Calculations on the (110) facet of niobium diphosphide (NbP₂) (C2/m, #12) (film 12.0 angstroms in thickness) with r2SCAN meta-GGA yield a surface energy of 1.60 J m⁻². With HSE06 hybrid DFT, we obtain for the (110) facet of La₃AuS₆ (P1̄, #2) (film 7.1 angstroms in thickness) a surface energy of 0.54 J m⁻². With EAM (force field), we obtain for the (010) surface of Ti6WAl5 (Cmmm) (12.3 Å film) a surface energy of 1.01 J m⁻². Calculations on the (100) facet of Pd₈SbTe₂ (C2/m, #12) (film 21.4 angstroms in thickness) with r2SCAN meta-GGA yield a surface energy of 0.52 J m⁻². With vdW-DF3-opt1, we obtain for the (101) facet of La₂NiGa₁₀ (I4/mmm, #139) (film 12.7 angstroms in thickness) (remark: doubtful: it includes the strain energy of another functional's geometry) a surface energy of 1.03 J m⁻². With HSE06 hybrid DFT, we obtain for the (110) facet of Rb₂VF₂Cl₄ (C2/m, #12) (film 16.8 angstroms in thickness) a surface energy of 0.06 J m⁻². With HSE06 hybrid DFT, we obtain for the (112̄0) facet of BaSrRhGe (R3m, #160) (film 8.6 angstroms in thickness) (remark: doubtful: it includes the strain energy of another functional's geometry) a surface energy of 0.53 J m⁻². With HISS, we obtain for the (112̄0) facet of Zr₂N₂Te (P6₃/mmc, #194) (film 3.7 angstroms in thickness) (remark: doubtful: it includes the strain energy of another functional's geometry) a surface energy of 1.04 J m⁻².